Simulation summary

At the r2SCAN meta-GGA level, C_O with added H near the a-Al2O3/a-InGaZnO4 interface (1.2 Å into the amorphous InGaZnO4 from interface 1) (remark: one site in one model; includes a wider rearrangement of the stack; an unsure charge correction; its depth differs with its charge; the passivant doesn't stay bonded at the defect; not checked against measurements) shows a binding energy (positive if bound) relative to interstitial H 4.7 Å into the amorphous InGaZnO4 (Fermi level at the VBM of amorphous InGaZnO4) of -0.81 eV, a binding energy (positive if bound) relative to interstitial H 4.7 Å into the amorphous InGaZnO4 (Fermi level at mid-gap of amorphous InGaZnO4) of -0.81 eV and a binding energy (positive if bound) relative to interstitial H 4.7 Å into the amorphous InGaZnO4 (Fermi level at the CBM of amorphous InGaZnO4) of -0.10 eV.